Calculations on V_O + 2 H near the a-Al$_{2}$O$_{3}$/a-In$_{3}$GaZn$_{2}$O$_{8}$ interface (z = 5.2 Å into amorphous Al$_{2}$O$_{3}$, with z = 0 at interface 1) with r2SCAN (remark: one site in one model; a nearby site is lower; a lower state of another sort isn't counted; a lower structure may be missing; the passivant doesn't stay bonded at the defect; not checked against measurements) yield an E$_{bind}$ (>0 if bound) with respect to 2 separate H_i at 5.8 Å inside a-Al$_{2}$O$_{3}$, E$_{F}$ at the a-In$_{3}$GaZn$_{2}$O$_{8}$ valence-band maximum of -0.99 eV and a binding energy (positive if bound) relative to 2 separate atoms of interstitial H 5.8 Å into the amorphous Al$_{2}$O$_{3}$, Fermi level at mid-gap of amorphous In$_{3}$GaZn$_{2}$O$_{8}$ of -0.99 eV.